Calculations on Ti on Ga's site with added H near the interface of amorphous Al2O3 on β-Ga2O3(-201) (site 2.3 Å deep in the β-Ga₂O₃ layer from interface 1) with TASK (remark: one site in one model; its depth differs with its charge; not checked against measurements) yield an E(+2/+1) − EV(β-Ga₂O₃) of 3.15 eV and an E(+1/-1) − EV(β-Ga₂O₃) of 3.81 eV.
Calculations on V_O near the a-SiO₂/β-Ga₂O₃(010) interface (within a-SiO₂, 4.3 Å beyond interface 1, first shell of 2 Si) with TASK (remark: one site in one model; a metastable level in HSE06; the same calculation in HSE06 missed its lab check) yield an E(+1/0) − EV(β-Ga₂O₃) of 0.70 eV.